According to TASK, a near-interface V_C at SiO2/4H-SiC(11-20) (in 4H-SiC, 5.3 Å from interface 1, site coordinated by 4 Si) (remark: one site in one model; the same calculation in HSE06 missed its lab check) has a (+2/+1) charge transition level above the VBM of 4H-SiC of 1.28 eV, a (+1/0) charge transition level above the VBM of 4H-SiC of 1.33 eV and a (0/-2) charge transition level above the VBM of 4H-SiC of 2.56 eV.